Calculated properties

At the LDA level, Co solute at the Σ13(431)[-111] symmetric tilt grain boundary of fcc Cu (substituting for Cu, 1.02 solute atoms per nm²) shows a magnetic moment of the Co solute of 1.36 μB.